Simulation summary

crystal  symmetry  case  measured  method  result
L12 FeNi3  Pm-3m, cubic  (111) surface, t_film = 10.2 Å  -  DFT-LDA  work function 5.4 eV
ordered Ge1.5Sn1.5N4  Pm, monoclinic  -  -  PBE+D2  calculated band-gap energy 0.6 eV
CuSnO2  Cm, monoclinic  -  -  PBE+rVV10L  DOS(EF) 0.274 states/eV per atom
alpha-quartz SiO2  -  (0001) surface, t_film = 12.7 Å  SiO2 (amorphous): ionisation energy = 9.4 eV  LAK  ionization potential 8.8 eV